Computed values

Crystal  Symmetry  System  Theory  Remark  Minimum F–F nearest-neighbor distance [angstrom]  Smallest separation between any fluorine atom and its nearest nickel neighbour [angstrom]  Smallest separation between any fluorine atom and its nearest silicon neighbour [angstrom]  Minimum Ni–Ni nearest-neighbor distance [angstrom]  Smallest separation between any nickel atom and its nearest silicon neighbour [angstrom]  Minimum Si–Si nearest-neighbor distance [angstrom]
NiSi2 (nickel disilicide)  Fm-3m, cubic  F randomly substituted for Si, Si-site fraction 4%, overall site fraction 2.9/100  PBEsol  many defects may have changed form on relaxing; not fully relaxed  2.31  1.94  1.67  3.51  2.15  2.48